LAK gives Si-for-Hf substitution in the amorphous HfO2 layer of an Pt(111)-electrode stack (within the amorphous HfO2 layer, d = 3.2 Å from the electrode's outermost plane, interface 1, 6 O neighbours, 9.9×10¹³ cm^-2) (remark: one site in one model; run without spin; not checked against measurements) a formation energy at the electrode's Fermi level (against Si and hcp Hf) of 2.39 eV.
LAK predicts that an O vacancy in a stack of amorphous HfO2 between TaN(001) electrodes with 4.8 more O per nm² (2.0 Å from the electrode's outer plane at interface 2, at a site bonded to 2 Hf + 1 Ta, 8.0×10¹³ per cm²) (remark: one site in one model; the defect moves or rebonds away from this site; not checked against measurements) has a formation energy at the electrode's Fermi level (against O2 molecules) of 4.82 eV, a scavenging energy to move this site's O into the electrode (negative if favourable) (in a vacancy of N that the electrode already has) of 3.18 eV and an energy to move this site's O to the nearer interface (negative if favourable) of 1.93 eV.
PBEsol gives an O vacancy in a stack of orthorhombic Hf0.5Zr0.5O2 between W(001) electrodes (2.0 Å from the electrode's outer plane at interface 1, at a site bonded to 2 Hf + 1 W, 7.5×10¹³ per cm²) (remark: one site in one model; not checked against measurements) a formation energy at the electrode's Fermi level (against O2 molecules) of 5.48 eV, a scavenging energy to move this site's O into the electrode (negative if favourable) (between the electrode's inner atoms) of 4.89 eV and an energy to move this site's O to the nearer interface (negative if favourable) of 0.57 eV.
r2SCAN predicts that oxygen vacancy in TiN(001)/a-HfO2/TiN(001) stack (+5.2 O/nm²) (within the amorphous HfO2 layer, d = 6.1 Å from the electrode's outermost plane, interface 1, 3 Hf neighbours, 8.6×10¹³ cm^-2) (remark: one site in one model; includes a wider rearrangement of the stack; a lone defect's would differ; not checked against measurements) has a formation energy at the electrode's Fermi level (against O2 molecules) of 3.56 eV, a scavenging energy to move this site's O into the electrode (negative if favourable) (on an inner site of the electrode's N, which is pushed towards the interface or into it) of 4.05 eV and an energy to move this site's O to the nearer interface (negative if favourable) of 1.72 eV.
r2SCAN gives Mg on Hf's site in a stack of orthorhombic Hf0.5Zr0.5O2 between TiN(111) electrodes with 5.6 more O per nm² (3.0 Å from the electrode's outer plane at interface 1, at a site bonded to 7 O, 6.3×10¹³ per cm²) (remark: one site in one model; not checked against measurements) a formation energy at the electrode's Fermi level (against hcp Mg and hcp Hf) of -0.50 eV.
LAK predicts that Si on Hf's site in a stack of amorphous HfO2 between Ru(0001) electrodes (3.0 Å from the electrode's outer plane at interface 1, at a site bonded to 5 O + 3 Ru, 10.5×10¹³ per cm²) (remark: one site in one model; includes another atom's leaving its site; includes a wider rearrangement of the stack; far spins add noise; not checked against measurements) has a formation energy at the electrode's Fermi level (against Si and hcp Hf) of 2.18 eV.
LAK predicts that La on Al's site in a stack of amorphous Al2O3 between Mo(110) electrodes (8.5 Å from the electrode's outer plane at interface 1, in the amorphous Al2O3, at a site bonded to 4 O, 8.9×10¹³ per cm²) (remark: one site in one model; includes a wider rearrangement of the stack; not checked against measurements) has a formation energy at the electrode's Fermi level (against double hcp La and fcc Al) of -1.57 eV.
r2SCAN predicts that interstitial O in a stack of monoclinic HfO2(010) between Mo(110) electrodes with 5.6 more O per nm² (in HfO2 (monoclinic), d = 10.1 Å from the outer electrode plane at interface 1, 9.4x10^13 cm^-2) (remark: one site in one model; the defect moves or rebonds away from this site; includes a wider rearrangement of the stack; a lone defect's would differ; only one void was searched; not checked against measurements) has a formation energy at the electrode's Fermi level (against O2 molecules) of -1.64 eV.
LAK gives F on O's site in a stack of amorphous ZrO2 between TiN(001) electrodes with 5.2 more O per nm² (1.9 Å from the electrode's outer plane at interface 1, at a site bonded to 1 Ti + 2 Zr, 8.6×10¹³ per cm²) (remark: one site in one model; not checked against measurements) a formation energy at the electrode's Fermi level (against F2 molecules and O2 molecules) of -0.40 eV.
LAK gives an O vacancy in a stack of amorphous Al2O3 between Ru(0001) electrodes (2.2 Å from the electrode's outer plane at interface 2, at a site bonded to 2 Al + 1 Ru, 10.5×10¹³ per cm²) (remark: one site in one model; far spins add noise; not checked against measurements) a formation energy at the electrode's Fermi level (against O2 molecules) of 4.30 eV, a scavenging energy to move this site's O into the electrode (negative if favourable) (between the electrode's inner atoms) of 5.32 eV and an energy to move this site's O to the nearer interface (negative if favourable) of 1.17 eV.
PBEsol gives Al in place of N in the a-Al2O3 stack between TiN(001) electrodes (1.8 Å from the outermost atomic plane of the electrode at interface 1, coordinated by 1 Al and 5 Ti, 8.6×10¹³ cm⁻²) (remark: one site in one model; the defect moves or rebonds away from this site; includes a wider rearrangement of the stack; not checked against measurements) a formation energy at the electrode's Fermi level (against fcc Al and N2 molecules) of 5.46 eV.
LAK predicts that interstitial H in a stack of amorphous Ta2O5 between TiN(001) electrodes (5.7 Å from the electrode's outer plane at interface 1, in the amorphous Ta2O5, 8.6×10¹³ per cm²) (remark: one site in one model; includes a wider rearrangement of the stack; only one void was searched; not checked against measurements) has a formation energy at the electrode's Fermi level (against H2 molecules) of 0.26 eV.
LAK predicts that substitutional H on the O site in the TaC(001)/m-HfO2(001)/TaC(001) metal–insulator–metal stack (1.9 Å from the outermost atomic plane of the electrode at interface 1, coordinated by 2 Hf and 1 Ta, 7.5×10¹³ cm⁻²) (remark: one site in one model; includes another atom's leaving its site; includes a wider rearrangement of the stack; not checked against measurements) has a formation energy at the electrode's Fermi level (against H2 molecules and O2 molecules) of 4.40 eV.
r2SCAN predicts that an O vacancy in a stack of amorphous HfO2 between W(110) electrodes with 6.2 more O per nm² (4.0 Å from the electrode's outer plane at interface 1, in the amorphous HfO2, at a site bonded to 4 Hf, 8.8×10¹³ per cm²) (remark: one site in one model; only metastable here; includes a wider rearrangement of the stack; not checked against measurements) has a formation energy at the electrode's Fermi level (against O2 molecules) of 6.14 eV, a scavenging energy to move this site's O into the electrode (negative if favourable) (between the electrode's inner atoms) of 6.22 eV and an energy to move this site's O to the nearer interface (negative if favourable) of 2.13 eV.
r2SCAN predicts that an O vacancy in a stack of amorphous SiO2 between TaN(001) electrodes with 4.0 more O per nm² (7.6 Å from the electrode's outer plane at interface 1, in the amorphous SiO2, at a site bonded to 2 Si, 8.0×10¹³ per cm²) (remark: one site in one model; not checked against measurements) has a formation energy at the electrode's Fermi level (against O2 molecules) of 6.10 eV and an energy to move this site's O to the nearer interface (negative if favourable) of 2.40 eV.
r2SCAN predicts that Mo on Si's site in a stack of amorphous SiO2 between Mo(110) electrodes with 1.8 more O per nm² (interface 1, 2.4 Å from the electrode's outer plane, site bound to 4 O, 8.9×10¹³ /cm²) (remark: one site in one model; includes another atom's leaving its site; includes a wider rearrangement of the stack; not checked against measurements) has a formation energy at the electrode's Fermi level (against bcc Mo and Si) of 2.22 eV.